| Compound | Space group | System | Functional | Remark | Result |
|---|---|---|---|---|---|
| tetragonal Cd5STe4 | I-4m2 | neutral Te(i), 30-atom cell, from the pure elements | DFT (r2SCAN) | - | formation energy 1.89 eV |
| PbCd3Se3Te | Pmm2 | - | DFT (r2SCAN) | - | lattice constant a 4.477 Å; lattice constant b 9.150 Å; lattice constant c 6.444 Å |
| monoclinic Hf3Ti2TaN6 | C2/m | - | r²SCAN+SOC | doubtful: it includes the strain energy of another functional's geometry | formation energy -1.75 eV/atom |
| hcp barium(10-10) slab | P63/mmc | 7.5 Å film | TM | doubtful: it includes the strain energy of another functional's geometry | surface energy 0.46 J/m2 |
| monoclinic B7P4AsSb2 | Cm | neutral V(P) (site 2 of 4), 28-atom cell | hybrid DFT (HSE06) | - | theoretical gap between filled and empty levels 0.000 eV |
| tetragonal Ag2AlBSe4(100) slab | I-4 | 5.8 Å film | mBEEF | - | electron affinity 4.48 eV |
| LaFeIrSi2 | I-4m2 | (100) surface, 12.2 Å film | r²SCAN+rVV10 | doubtful | surface energy 1.86 J/m2 |
| pyroxene-type iron metagermanate(001) slab | - | 10.0 Å film | hybrid DFT (HSE06) | - | electron affinity 4.16 eV |
| triclinic Nb3Te5 | P1 | neutral V(Te) (site 7 of 10), 32-atom cell, Te-rich | DFT-LDA | doubtful: it includes the strain energy of another functional's geometry | formation energy 3.25 eV |
| triclinic CdHgZn3Te5 | P1 | neutral Hg(i), 30-atom cell, from the pure elements | DFT (PBEsol) | - | formation energy 1.59 eV |
| FeB-type hafnium monosilicide | Pnma | neutral Si(i), 32-atom cell | DFT (PBEsol) | - | density of states within about 0.4 eV of the Fermi level 0.341 states/eV per atom |
| tetragonal CsRbBr2F2(100) slab | I4mm | 6.2 Å film | hybrid DFT (HSE06) | - | electron affinity 2.92 eV |
| rhombohedral RuNi3Si4 | R3 | - | DFT (r2SCAN) | - | lattice constant a 6.356 Å; lattice constant c 7.905 Å |
| triclinic W2V2S7Se | P1 | Ta(V) (site 1 of 2), 1 in 4 | rVV10 | - | lattice constant a 3.255 Å; lattice constant b 5.634 Å; lattice constant c 12.80 Å; mean distance from the doped site to its 6 nearest neighbours 2.460 Å; change in volume per atom 1.733 % |
| Sr2LaAg6 | - | (10-10)-oriented film, about 14 Å thick ({11-20} on the underlying hexagonal axes), with Au for the outermost Ag | vdW-DF3-opt1 | - | work function 3.59 eV |
| rhombohedral SnSbAs2 | R3m | - | r²SCAN+rVV10 | - | lattice constant a 3.952 Å; lattice constant c 22.62 Å |
| orthorhombic HgZnS2(100) slab | Pmn21 | 9.8 Å film | hybrid DFT (HSE06) | - | theoretical smallest direct gap 2.206 eV |
| tetragonal Au3Ag | I4/mmm | Li(Au) (site 1 of 2), 1 in 24 | hybrid DFT (HSE06) | - | density of states within about 0.4 eV of the Fermi level 0.238 states/eV per atom |
| trigonal Ni9Pb2Ge | P-3m1 | - | DFT (PBEsol) | - | bulk modulus 180 GPa |
| ScBiS2 | - | (010)-oriented film, about 7 Å thick ({11-20} on the underlying hexagonal axes) | DFT (PBEsol) | - | lattice constant a 6.294 Å; lattice constant b 8.616 Å; mean distance to the nearest neighbour 2.530 Å; height between the outermost atoms 5.654 Å |
| tetragonal MgB2S4(100) slab | I4/m | 13.5 Å film | HISS | - | theoretical smallest direct gap 3.792 eV |
| monoclinic Mg3ZnO4(010) slab | Cm | 8.2 Å film | DFT (PBEsol) | - | theoretical smallest direct gap 2.512 eV |
| tetragonal SrPbSe2(110) slab | P4/mmm | 18.4 Å film | hybrid DFT (HSE06) | - | mean distance to the nearest neighbour 3.002 Å; distance between the film's outermost nuclei 15.62 Å; shortest distance between two atoms 2.877 Å |
| CdI2-type silicon disulfide | P-3m1 | Mn(Si), 1 in 9 | DD-RSH-CAM | - | theoretical widest gap near the Fermi level 1.687 eV; theoretical gap between filled and empty levels 1.687 eV; net spin moment of the cell 3 μB; largest spin moment on one atom 3.923 μB |
| tetragonal Cu2STe | I-42d | - | DFT (r2SCAN) | - | lattice constant a 5.500 Å; lattice constant c 10.97 Å; density 5.741 g/cm³; mean distance to the nearest neighbour 2.311 Å; shortest distance between two atoms 2.233 Å |
| orthorhombic Pb6Sn2Se3Te5 | Amm2 | neutral V(Te) (site 4 of 4), 32-atom cell, from the pure elements | DFT (PBEsol) | - | formation energy 1.88 eV |
| hexagonal RbTe | P-62m | neutral Rb(i), 36-atom cell | DFT (PBEsol) | doubtful | net spin moment of the cell 0.000 μB; largest spin moment on one atom 0.000 μB |
| monoclinic Hf2PtS2Te3Se | Cm | - | r²SCAN+D3(BJ) | - | theoretical band gap 0.00 eV |
| monoclinic YScIn2N4 | P2/m | - | hybrid DFT (HSE06) | - | theoretical widest gap near the Fermi level 2.843 eV; theoretical gap between filled and empty levels 2.843 eV |
| tetragonal Fe5Pt2Pd2Ni | P4mm | - | EAM (force field) | - | shear modulus (Hill average) 50.96 GPa; Young's modulus (Hill average) 139.7 GPa; elastic constant C11 268.0 GPa; elastic constant C12 120.8 GPa; elastic constant C13 169.3 GPa; elastic constant C33 184.0 GPa |
| rock-salt indium phosphide | Fm-3m | Hf(In), 25% Hf | hybrid DFT (HSE06) | - | density of states within about 0.4 eV of the Fermi level 0.160 states/eV per atom |
| Mn7FeAl8 | Cmmm | middle pair | HSE12s | - | density of states within about 0.4 eV of the Fermi level 0.281 states/eV per atom; spin polarisation near the Fermi level -39.10 %; net spin moment of the cell 53.84 μB; largest spin moment on one atom 3.808 μB |